DFT results

An O atom (neighbours Ga at 1.79 Å (which has 3 O), In at 2.08 Å (5 O), In at 2.21 Å (6 O); 2.58 Å from the defect) at an O vacancy (charge +1; the missing O was bonded to 1 In, 1 Ga and 1 Zn; nearest metals Ga at 1.8 Å, In at 2.1 Å, Zn at 2.7 Å, Zn at 3.0 Å and Ga at 3.4 Å) in non-crystalline InGaZnO4 was studied in LAK on r2SCAN geometries (remark: not checked against measurements; a learned potential made the glass; this form is never the stable one in HSE06), where its isotropic hyperfine interaction constant of the ¹⁷O nucleus equals -68.0 MHz, its oxygen-17 principal hyperfine parameter A of smallest magnitude equals -52.0 MHz, its intermediate-magnitude principal component of the oxygen-17 hyperfine interaction equals -52.0 MHz and its principal ¹⁷O HFCC (largest in magnitude) equals -100 MHz.